First-principles data

At the DFT (PBEsol) level, a GaBP2(11-20) slab [R3m, No. 160] (slab thickness = 7.1 Å) shows an ionization energy of 5.4 eV. At the vdW-DF2 level, a beta-NiMn(110) slab (slab thickness = 8.1 Å) shows a magnetic moment of 2.1 μB per atom. At the PET-OMat-S (machine-learned potential) level, CuPt-ordered In0.5Ga0.5P [R3m, No. 160] shows a formation energy of -0.3 eV per atom. According to DFT (LDA), neutral antisite Ge on the Sn sublattice (Ge_{Sn}) (site 2 of 2) in SnGe2 [P3m1, No. 156] (24-site supercell, μ_Ge at the Ge-rich limit) has a formation energy of 0.1 eV. According to RPBE, a Zn3SeTe2(11-20) slab [P3m1, No. 156] (slab thickness = 8.4 Å) has an ionization energy of 5.2 eV. At the PBE+D3(BJ) level, a neutral Bi-on-Sb antisite (site 3 of 3) in BiSb3Te6 [Cm] (30-atom cell, from the pure elements) shows a formation energy of -0.2 eV. According to DFT (PBE), Cd2HgS2Se [P3m1, No. 156] (remark: without LO-TO splitting) has a highest zone-center phonon of 271 cm⁻¹. According to DFT (r2SCAN), a neutral vacancy on the S sublattice (V_{S}) (site 1 of 2) in a sheet of Ga4TeSeS2 (32-atom supercell) has a height between the outermost atoms of 5.041 Å, a mean outward shift of the defect site's first shell of neighbours of -0.157 Å and a largest shift of a host atom of 0.316 Å. At the DFT (r2SCAN) level, the (001) surface of rock-salt SnTe [Fm-3m] (18.9 Å film) shows an ionization energy of 4.0 eV. According to optB88-vdW, Mg2GeSnN4 [Pc, No. 7] has a formation energy of -0.7 eV per atom. According to DFT (PBE), YNi2B2C [I4/mmm] has a volume of 11 Å³ per atom. At the DFT (PBE) level, neutral antisite Sr on the Al sublattice (Sr_{Al}) in SrAl2Si2 [P-3m1, No. 164] (45-atom supercell) shows a density of states within about 0.4 eV of the Fermi level of 0.179 states/eV per atom. At the RPBE level, a (110) film of InAs (about 13 Å thick, with Sb for the outermost As) shows an electron affinity of 4.1 eV. At the DFT (r2SCAN) level, a K dopant on a Ba site (K_{Ba}) in BaPtSi3 [I4mm, No. 107] (1 out of 5) shows a density of states within about 0.4 eV of the Fermi level of 0.314 states/eV per atom. According to DFT (r2SCAN), neutral antisite C on the Ge sublattice (C_{Ge}) in GeSi2C2Sn [P3m1, No. 156] (24-atom supercell) has a density of states within about 0.4 eV of the Fermi level of 0.107 states/eV per atom. At the DFT (PBEsol) level, Y3AlF12 [Im-3m, No. 229] shows a volume of 18 Å³ per atom.